How well do first-principles methods describe GdAl (Pbcm)?

Density. Calculations give 6.33 g/cm³ with r²SCAN. Experiment gives 6.374 g/cm³ (rhombic, X-ray density).